DFT results

Crystal; Space group; Case; Theory; Remark; Result
Be15SiB2C6; Imm2, #44; -; diffusion Monte Carlo on cohesion (with LDA's fixed nodes); -; diffusion Monte Carlo cohesive energy 4.84 eV per atom
K3SnOF5; P2_1, #4; -; DFT-HSE06; -; calculated VBM–CBM gap 4.85 eV
PbAl2O4; Ama2, #40; -; AFQMC on cohesion (against r2SCAN); -; ΔE_coh (AFQMC − DFT) 0.03 eV per atom
NaSmS2; R-3m, #166; -; DFT-HSE06; 4f levels left out; calculated minimum vertical gap between the valence and conduction bands 3.85 eV
In7Si2; Cmcm, #63; -; DFT-r2SCAN; -; mean atomic volume 25.2 Å3/atom
BiSnCl5; P-1, #2; -; r2SCAN+rVV10; -; net magnetization 0.00 μB per atom
BaCoTe3; Pbcm, #57; -; DFT-r2SCAN; -; calculated VBM–CBM gap 0.33 eV
Mn4RuIr2Ga; I-4m2, #119; (114) surface plane; DFT-r2SCAN; -; surface formation energy 1.80 J/m²